DFT results

Formula, System, Theory, Remark, "Core-level Cu 2p3/2 binding energy (from the Fermi level, calibrated to one measured line) [eV]", Core-level Cu 2p3/2 binding-energy shift (relative to the substrate's own line) [eV]
bare Cu(100) surface, "surface Cu atom (bonded to 8 Cu, and to Si of the adsorbate; level with the adsorbate-free surface's top heavy atom) beside reacted SiH2I2 (split into SiH2 (on Cu) and 2 × I (on Cu)), θ = 0.99 nm⁻²", PBEsol ΔSCF on r2SCAN+rVV10 geometries, "its lab check passed, but had no case like this; other products may be lower", 932.85, 0.04